Calculated properties

We ran transition-state theory on rev-vdW-DF2//r2SCAN+rVV10 on the reaction benzaldehyde → C7H6O(CH3)* (in which the surface's Si-C bond parts, with what it took from the surface in brackets) on SiOCH model surface of methylated a-SiO2 (2.8 Si-CH3/nm², 1.4 OH/nm²) (1.45 nm² cell, gas at 10 Pa) (remark: this method missed its lab check on sticking probabilities; a lower, reacted state exists; one patch of a glass that a learned potential made; the slab may have a lower form; with estimated vibrations) and found that its log10 of the rate constant from the adsorbed state in s⁻¹ at 250 °C is -15.2.
When the reaction Mo(PhEt)2 → C16H19Mo* + H* (by C-H scission, on the surface's metal atoms; Mo(PhEt)2 = bis(ethylbenzene)molybdenum) at a full inhibitor layer of 3-hexyne (bound by hexyne → C6H9* + ½ H2; 2.8 per nm²), less one molecule per cell, on clean TiN(100) (1.78 nm² cell, gas at 10 Pa) is calculated with transition-state theory on rev-vdW-DF2//r2SCAN+rVV10 (remark: not checked against measurements; a spectator ligand has slipped on or left its metal; a structure isn't fully relaxed; an unconfirmed saddle; assumes that the H is carried off; with estimated vibrations), the log10 of net reaction events per site per second at 150 °C, disregarding competing reactions is -8.6, the log10 of net reaction events per site per second at 250 °C, disregarding competing reactions is -7.4 and the log10 of net reaction events per site per second at 350 °C, disregarding competing reactions is -6.4.
We ran rev-vdW-DF2 on Al(CH3)I(a) → AlI(a) + CH3(a) on the molybdenum (111) surface (remark: this method missed its lab check) and found that its Ea from the adsorbed reactant is 0.37 eV.
When N replacing O complexed with an O vacancy defect in bixbyite indium sesquioxide (charge +1, atom: O with 4 In at 2.14 to 2.28 Å, 2.7 Å from the defect) is calculated with r2SCAN, the net Bader charge on O in the ground state is -1.27 e and the shift in the QTAIM atomic charge of O from its value in the defect-free crystal is 0.02 e.
We ran LDA on yttrium-doped wurtzite GaN (8.33% of cation sites) ((0001) film at +3% biaxial strain, one quasi-random Ga44Y4N48 cell, single domain) (remark: the same calculation in r2SCAN+rVV10 missed its lab check) and found that its piezoelectric strain coefficient d33,f of a clamped thin film, normal to the film plane is 5.53 pm/V.
We ran transition-state theory on ωB97M-V//r2SCAN+rVV10 on the reaction Ru(tmm)(CO)3 → Ru(tmm)(CO)2* + CO (Ru(tmm)(CO)3 = tricarbonyl(trimethylenemethane)ruthenium) on amorphous InGaZnO4 with 6.9 OH per nm² (1.16 nm² cell, gas at 10 Pa) (remark: not checked against measurements; one patch of a glass that a learned potential made; the slab has a lower form; with estimated vibrations) and found that its Ea for desorption of the gaseous product (Arrhenius, 250 °C) is 0.12 eV and its decadic logarithm of the rate constant for release of the gaseous product from the surface in s⁻¹ at 250 °C is 12.9.
When a shorted capacitor of wurtzite GaN (0001) between N-ended MoN(0001) electrodes (8 cation planes thick, NiAs-type MoN strained to fit the film, abrupt single-domain model) is calculated with RPBE on r2SCAN+rVV10 geometries (remark: the same calculation in HSE06 missed its lab check; an electrode reconstructed; carriers spilled into the film in r2SCAN+rVV10, so barriers and fields reflect a pinned band edge, not the interface; in GaN, electron barriers came out too high and hole barriers too low), the electron injection barrier at the electrode from which the polarization points away is -0.82 eV, the electron barrier Φe at the interface with positive bound polarization charge is 1.39 eV, the hole SBH at the interface on the tail side of the polarization vector is 2.78 eV and the hole SBH at the interface on the head side of the polarization vector is 0.57 eV.
We ran scalar-relativistic r2SCAN on an isolated pair of neutral O atoms (lowest electronic state found, relative to the separate atoms) (remark: not checked against measurements; the basis may hold a barely bound electron too tightly) and found that its interaction energy ΔE_int at 0.7 Å is 36.38 eV.
We ran HSE06 (relaxed in HSE06) on interstitial H in amorphous In-Ga oxide (In:Ga = 1:1) (180-atom sample no. 6, Fermi level at the conduction band minimum, against ½H2) (remark: a learned potential made the glass; the activation energy is too high, to judge by measurements) and found that its formation energy of the most stable site plus percolation barrier for migration, charge +1 is 0.50 eV.
When the reaction RuO3(OH)* + H* → RuO3* + H2O* on Ru/Si-terminated CsCl-type RuSi(110) is calculated with RPBE//rev-vdW-DF2 (remark: the saddle is only one stage's, and another may be higher; DFT didn't follow the whole path; a reactant or product has no intact minimum), the Ea relative to separately adsorbed reactants is 1.85 eV.
We ran BEEF-vdW on rescaled rev-vdW-DF2 geometries on a single Sb-for-Co substitution 2.1 Å under the mixed Al–Co termination of CoAl(110) (remark: the same calculation in rev-vdW-DF2 missed its lab check on pure metals; metastable, as a structure with a displaced host atom lies over 1 eV lower) and found that its incorporation energy of Sb in place of Co (Sb supplied by gaseous SbH3 minus 3/2 H2, removed atom added to the ferromagnetic Co crystal) is 1.83 eV and its segregation energy E_seg with respect to the same type of site at a depth of 4.1 Å (negative if this site is favoured) is -1.34 eV.
We ran HSE06-D3(BJ)//r2SCAN+rVV10 on tricarbonyl(trimethylenemethane)ruthenium adsorbed on a full inhibitor layer of (dimethylamino)trimethylsilane (bound by SiMe3(NMe2) + H* → SiC3H9* + C2H7N; 2.7 per nm²), less one molecule per cell, on amorphous MoO3 with 4.1 × 10¹⁴ OH/cm² (model of Mo native oxide) (1.46 nm² cell) (remark: not checked against measurements; a structure isn't fully relaxed; one patch of a glass that a learned potential made) and found that its molecular adsorption energy (negative if bound) is -0.79 eV.